First-principles data

EuRh3B [R-3m], scandium replacing europium, on 1 of 7 sublattice sites by PBEsol => mean density of states in a window of roughly ±0.4 eV centred on E$_F$ 1.855 states/eV per atom, spin polarisation of the electronic states near the Fermi level 67.55 %, total magnetic moment per cell 36.21 μ_B, maximum atom-resolved spin moment 6.413 μ_B